- Ge(110) with every top Ge atom bearing a single H, etch step (*Ge)(*GeH)2Ge• + HF(g) → (*Ge)(*GeH)2GeF + H(g) (the dangling bond taking F from HF), 1.36 nm² cell: RPBE//r²SCAN+rVV10 (remark: not checked against measurements) reaction energy (from the separated reactants to the separated products) 1.29 eV
- cyclo[CH(O)CH$_2$CH$_2$CHCHCH$_2$CH$_2$CH]* → cod* + O* on Ir(100), cod: 1,5-cyclooctadiene: r²SCAN+rVV10//rev-vdW-DF2 (remark: not checked against measurements) reaction energy (each species adsorbed separately) -0.40 eV
- the reaction CH3CH2OH* → CH3CH2O* + H* on Ru(0001) precovered with 5.9 CH3 per nm², 1.02 nm² cell: r²SCAN+rVV10//rev-vdW-DF2 (remark: not checked against measurements) reaction energy (each species adsorbed separately) -0.70 eV
- elementary step CH$_3$CH$_2$CH$_2$CH$_3$* → CH$_3$CH$_2$CH$_2$CH$_2$* + H* at the Al/Ru-terminated (110) surface of RuAl: RPBE//rev-vdW-DF2 (remark: not checked against measurements) reaction energy (each species adsorbed separately) 0.18 eV
- the reaction Co(tmeda)(CH3)Cl* → Co(tmeda)Cl* + CH3* on Co(0001), tmeda: tetramethylethylenediamine: rev-vdW-DF2 (remark: this method puts whole depositions too far uphill; a pose with a barely broken bond is lower) reaction energy (each species adsorbed separately) -0.68 eV
- reaction Al(N(CH3)2)3* → Al(N(CH3)2)2* + N(CH3)2* on Al/Cu-terminated η2-CuAl(001) (axes b < c < a): rev-vdW-DF2 (remark: this method puts whole depositions too far uphill) reaction energy (each species adsorbed separately) -0.33 eV
- the reaction O2* → 2 O* on Si-terminated HfSi(210) (axes b < c < a): optB88-vdW//rev-vdW-DF2 (remark: not checked against measurements) reaction energy (each species adsorbed separately) -5.56 eV
- step Rh(CH$_2$CHCH$_2$)* + O* ⟶ CH$_2$CH(CH$_2$)O* + Rh* on the Rh(100) slab: rev-vdW-DF2 (remark: this method puts whole depositions too far uphill) reaction energy (each species adsorbed separately) 0.53 eV
- the reaction Mo((CH3)3CN)2* → Mo((CH3)3CN)* + (CH3)3CN* on Mo/N-terminated β-Mo2N(001): optB88-vdW//rev-vdW-DF2 (remark: this method puts whole depositions too far uphill; the program warned about an electronic state) reaction energy (each species adsorbed separately) 1.23 eV
- reaction Ni(iPr-amd)2* → Ni(iPr-amd)* + iPr-amd* on Al-terminated NiAl(100), iPr-amd: N,N'-diisopropylacetamidinate: RPBE//rev-vdW-DF2 (remark: this method puts whole depositions too far uphill; an adsorbed state has a lower form, perhaps behind a barrier) reaction energy (each species adsorbed separately) -4.67 eV
- the reaction Mo((CH3)3CN)(N(CH3)2)2* → Mo(N(CH3)2)2* + (CH3)3CN* on Mo/Si-terminated tetragonal MoSi2(110): optB88-vdW//rev-vdW-DF2 (remark: this method puts whole depositions too far uphill) reaction energy (each species adsorbed separately) -0.54 eV
- dissociation of adsorbed SiI$_2$N(CH$_3$)$_2$ into adsorbed N(CH$_3$)$_2$ and SiI$_2$ on the Si-terminated Mo$_5$Si$_3$(110) surface: optB88-vdW//rev-vdW-DF2 (remark: not checked against measurements) reaction energy (each species adsorbed separately) -0.69 eV